First-principles data

Mg<sub>7</sub>H<sub>12</sub>F<sub>2</sub> (space group C2/m) by HSE06 hybrid DFT -> static dielectric constant 8.3
RbLiCrO4 (space group P31c) by r2SCAN meta-GGA -> static dielectric constant 5.7
TlPSe2S (space group Immm) by r2SCAN+rVV10 -> static dielectric constant 19.1
Co<sub>3</sub>RhP<sub>8</sub> (space group P1) by r2SCAN meta-GGA -> static dielectric constant 29.5
Cs<sub>2</sub>S<sub>2</sub>O<sub>3</sub>·H<sub>2</sub>O (space group C2/m) by r2SCAN+rVV10 -> static dielectric constant 6.0
ZrSn<sub>2</sub>S<sub>6</sub> (space group P-3m1) by r2SCAN meta-GGA -> static dielectric constant 17.9
tetragonal bismuth oxide iodide by r2SCAN meta-GGA -> static dielectric constant 72.6
LiSbS<sub>2</sub> (space group C2/c) by r2SCAN meta-GGA -> static dielectric constant 76.5
BN (space group Imm2) by r2SCAN+D4 -> static dielectric constant 4.6; vs measured: BN (hexagonal, P63/mmc): static permittivity 4 (ceramic, hot isostatically pressed, porosity up to 2%)
LiHgSbS3 (space group Cc) by r2SCAN+rVV10 -> static dielectric constant 22.3
Pd<sub>2</sub>TeCl<sub>2</sub> (space group Ibam) by r2SCAN+rVV10 -> static dielectric constant 10.3
LiMgAsO4 (space group Pnma) by HSE06 hybrid DFT -> static dielectric constant 8.2
SrGeF (space group R-3m) by r2SCAN meta-GGA -> static dielectric constant 12.9
ordered Rb<sub>0.5</sub>K<sub>0.5</sub>IBr<sub>2</sub> (space group P2/m) by r2SCAN+rVV10 -> static dielectric constant 14.1
NaHf2N3 (space group Immm) by DFT (PBEsol) -> static dielectric constant 72.4
TbK₂RbCl₆ (space group R3) by r2SCAN meta-GGA -> static dielectric constant 6.3
MgIn2Se4 (space group P21/m) by r2SCAN meta-GGA -> static dielectric constant 10.1
ordered Rb<sub>0.5</sub>Na<sub>0.5</sub>ZnP (space group Pmma) by r2SCAN+rVV10 -> static dielectric constant 14.9
half-Heusler TiIrSb by r2SCAN meta-GGA -> static dielectric constant 24.3
rhombohedral perovskite cesium germanium tribromide by r2SCAN+rVV10 -> static dielectric constant 14.5
La<sub>13</sub>Sc<sub>11</sub>O<sub>36</sub> (space group P-1) by r2SCAN meta-GGA -> static dielectric constant 34.4
barium chloride (space group P4/nmm) by r2SCAN meta-GGA -> static dielectric constant 14.9; vs measured: BaCl2 (Pnma): static permittivity 11.4 (298 K, at 60 MHz)
NaAcO2 (space group I41/amd) by r2SCAN meta-GGA -> static dielectric constant 15.1
xenotime yttrium orthophosphate (space group I4<sub>1</sub>/amd) by HSE06 hybrid DFT -> static dielectric constant 8.6; vs measured: static permittivity 8.1 (xenotime, natural mineral)